Q: What does r2SCAN+U give for orthorhombic BaDy₂NiO₅ [Immm]?
A: The number of electrons in occupied 2p states per O atom is 5.1 and the occupied O 2p band center relative to the valence band maximum is -2.49 eV.

Task: estimate the r²SCAN result for tetragonal V₂Ru₅GaB₂ [P4/mbm].
Answer: number of electrons in occupied 4p states per Ga atom 2.2, gallium 4p band centre (filled states only, Fermi level at zero) -3.69 eV, number of electrons in occupied 2p states per B atom 2.4 and boron 2p band centre (filled states only, Fermi level at zero) -4.55 eV

Q: What does r2SCAN+rVV10 give for monoclinic BaSrCa₂Se₄ [P2/m]?
A: The number of electrons in occupied 5p states per Ba atom is 6.0, the occupied Ba 5p band center relative to the valence band maximum is -11.90 eV, the number of electrons in occupied 4p states per Se atom is 5.4 and the occupied Se 4p band center relative to the valence band maximum is -1.29 eV.

Task: estimate the r²SCAN result for tetragonal LiCoGa₅ [P4/mmm].
Answer: number of electrons in occupied 3d states per Co atom 8.0, cobalt 3d band centre (filled states only, Fermi level at zero) -1.74 eV, number of electrons in occupied 4s states per Ga atom 1.1, gallium 4s band centre (filled states only, Fermi level at zero) -6.54 eV, number of electrons in occupied 4p states per Ga atom 2.1 and gallium 4p band centre (filled states only, Fermi level at zero) -3.99 eV

Q: What does r²SCAN give for tetragonal CaAu₂Al₂ [I4/mmm]?
A: The number of electrons in occupied 5d states per Au atom is 9.6, the gold 5d band centre (filled states only, Fermi level at zero) is -5.52 eV, the number of electrons in occupied 3p states per Al atom is 2.5 and the aluminum 3p band centre (filled states only, Fermi level at zero) is -3.61 eV.

Task: estimate the r²SCAN result for tetragonal V₃MnPd₁₂ [P4/mmm].
Answer: number of electrons in occupied 3d states per V atom 3.6, vanadium 3d band centre (filled states only, Fermi level at zero) -2.01 eV, number of electrons in occupied 3d states per Mn atom 5.4, manganese 3d band centre (filled states only, Fermi level at zero) -3.05 eV, number of electrons in occupied 4d states per Pd atom 9.3 and palladium 4d band centre (filled states only, Fermi level at zero) -3.02 eV

Task: estimate the r2SCAN+rVV10 result for monoclinic Tl₂OsBr₄F₂ [C2/m].
Answer: number of electrons in occupied 4p states per Br atom 5.2, occupied Br 4p band center relative to the valence band maximum -2.82 eV, number of electrons in occupied 2p states per F atom 5.5 and occupied F 2p band center relative to the valence band maximum -5.14 eV

Q: What does r²SCAN give for orthorhombic Ce₃B₂N₄ [Immm]?
A: The number of electrons in occupied 2p states per N atom is 3.9 and the nitrogen 2p band centre (filled states only, Fermi level at zero) is -4.27 eV.

Q: What does r²SCAN give for hexagonal Sc₃CoIn₃Ge₂ [P6̄2m]?
A: The number of electrons in occupied 5p states per In atom is 2.3, the indium 5p band centre (filled states only, Fermi level at zero) is -3.89 eV, the number of electrons in occupied 4s states per Ge atom is 1.3, the germanium 4s band centre (filled states only, Fermi level at zero) is -9.26 eV, the number of electrons in occupied 4p states per Ge atom is 3.2 and the germanium 4p band centre (filled states only, Fermi level at zero) is -3.31 eV.

Task: estimate the r²SCAN result for BaGdAuS3 [Cmcm].
Answer: number of electrons in occupied 5p states per Ba atom 6.0, occupied Ba 5p band center relative to the valence band maximum -12.73 eV, number of electrons in occupied 5d states per Gd atom 1.9, number of electrons in occupied 4f states per Gd atom 7.1, occupied Gd 4f band center relative to the valence band maximum -4.62 eV and number of electrons in occupied 5d states per Au atom 9.6

Q: What does r2SCAN+U give for Ni2AlO2(BO3) [Pbam]?
A: The number of electrons in occupied 3d states per Ni atom is 8.2, the occupied Ni 3d band center relative to the valence band maximum is -2.70 eV, the number of electrons in occupied 3p states per Al atom is 0.7, the occupied Al 3p band center relative to the valence band maximum is -4.92 eV, the number of electrons in occupied 2p states per B atom is 1.0 and the occupied B 2p band center relative to the valence band maximum is -5.85 eV.

Q: What does r²SCAN give for tetragonal Y₂Pd₄InSi₃ [P4̄m2]?
A: The number of electrons in occupied 4d states per Y atom is 2.0, the yttrium 4d band centre (filled states only, Fermi level at zero) is -2.48 eV, the number of electrons in occupied 4d states per Pd atom is 9.2, the palladium 4d band centre (filled states only, Fermi level at zero) is -3.93 eV, the number of electrons in occupied 5s states per In atom is 1.1 and the indium 5s band centre (filled states only, Fermi level at zero) is -6.38 eV.

Q: What does r²SCAN give for rhombohedral SrCuZnGa [R3m]?
A: The number of electrons in occupied 3d states per Cu atom is 9.8, the copper 3d band centre (filled states only, Fermi level at zero) is -3.34 eV, the number of electrons in occupied 3d states per Zn atom is 10, the zinc 3d band centre (filled states only, Fermi level at zero) is -7.60 eV, the number of electrons in occupied 4s states per Ga atom is 1.6 and the gallium 4s band centre (filled states only, Fermi level at zero) is -6.46 eV.

Q: What does r²SCAN give for Ba2UO2N2 [I4/mmm]?
A: The number of electrons in occupied 2p states per O atom is 5.0, the occupied O 2p band center relative to the valence band maximum is -3.04 eV, the number of electrons in occupied 2p states per N atom is 3.9 and the occupied N 2p band center relative to the valence band maximum is -2.26 eV.

Task: estimate the r2SCAN+rVV10 result for KCmSiSe4 [P21].
Answer: number of electrons in occupied 3p states per K atom 6.0, occupied K 3p band center relative to the valence band maximum -13.27 eV, number of electrons in occupied 6d states per curium atom 1.8, number of electrons in occupied 5f states per curium atom 7.1, center of gravity of occupied Cm 5f states relative to the valence band edge E_v -2.63 eV and number of electrons in occupied 3p states per Si atom 2.3

Task: estimate the r²SCAN result for α-Na₂CO₃.
Answer: number of electrons in occupied 2p states per C atom 1.4, occupied C 2p band center relative to the valence band maximum -6.17 eV, number of electrons in occupied 2p states per O atom 4.9 and occupied O 2p band center relative to the valence band maximum -3.25 eV

Q: What does r2SCAN+U+rVV10 give for hexagonal CsCoCl₃ [P6₃/mmc]?
A: The number of electrons in occupied 5p states per Cs atom is 6.0, the occupied Cs 5p band center relative to the valence band maximum is -6.30 eV, the number of electrons in occupied 3d states per Co atom is 7.2, the occupied Co 3d band center relative to the valence band maximum is -2.97 eV, the number of electrons in occupied 3p states per Cl atom is 5.7 and the occupied Cl 3p band center relative to the valence band maximum is -1.84 eV.

Q: What does r2SCAN+rVV10 give for K2Ti2Se5 [C2/c]?
A: The number of electrons in occupied 3p states per K atom is 6.0, the occupied K 3p band center relative to the valence band maximum is -13.20 eV, the number of electrons in occupied 3d states per Ti atom is 2.6, the occupied Ti 3d band center relative to the valence band maximum is -2.09 eV, the number of electrons in occupied 4p states per Se atom is 4.7 and the occupied Se 4p band center relative to the valence band maximum is -1.91 eV.

Q: What does r²SCAN give for Pd8PtGe2 [C2/m]?
A: The number of electrons in occupied 4d states per Pd atom is 9.3, the palladium 4d band centre (filled states only, Fermi level at zero) is -2.87 eV, the number of electrons in occupied 5d states per Pt atom is 9.0, the platinum 5d band centre (filled states only, Fermi level at zero) is -2.61 eV, the number of electrons in occupied 4s states per Ge atom is 1.4 and the germanium 4s band centre (filled states only, Fermi level at zero) is -9.51 eV.

Q: What does r2SCAN+rVV10 give for monoclinic Tl₂PbUSe₄ [P2/m]?
A: The number of electrons in occupied 6s states per Tl atom is 1.9, the occupied Tl 6s band center relative to the valence band maximum is -4.90 eV, the number of electrons in occupied 6p states per Tl atom is 0.9, the number of electrons in occupied 6s states per Pb atom is 1.9, the occupied Pb 6s band center relative to the valence band maximum is -7.27 eV and the number of electrons in occupied 6p states per Pb atom is 1.6.

Q: What does r²SCAN give for orthorhombic KMoO₂(AsO₄) [Pnma]?
A: The number of electrons in occupied 3p states per K atom is 6.0, the occupied K 3p band center relative to the valence band maximum is -10.68 eV, the number of electrons in occupied 4d states per Mo atom is 3.4, the occupied Mo 4d band center relative to the valence band maximum is -3.91 eV, the number of electrons in occupied 4s states per As atom is 0.5 and the occupied As 4s band center relative to the valence band maximum is -8.41 eV.

Q: What does r2SCAN+rVV10 give for monoclinic Lu₂BiGaS₆ [P2₁/m]?
A: The number of electrons in occupied 4s states per Ga atom is 0.9, the occupied Ga 4s band center relative to the valence band maximum is -7.41 eV, the number of electrons in occupied 4p states per Ga atom is 1.6, the number of electrons in occupied 3p states per S atom is 4.7 and the occupied S 3p band center relative to the valence band maximum is -2.09 eV.

Q: What does r2SCAN+U give for LiTl2PuBr6 [P21/c]?
A: The number of electrons in occupied 4p states per Br atom is 5.4 and the occupied Br 4p band center relative to the valence band maximum is -1.96 eV.

Q: What does r²SCAN give for LaCo2B6 [Immm]?
A: The number of electrons in occupied 5d states per La atom is 2.0, the lanthanum 5d band centre (filled states only, Fermi level at zero) is -4.60 eV, the number of electrons in occupied 4f states per La atom is 0.3, the lanthanum 4f band centre (filled states only, Fermi level at zero) is -2.19 eV, the number of electrons in occupied 3d states per Co atom is 7.8 and the cobalt 3d band centre (filled states only, Fermi level at zero) is -2.48 eV.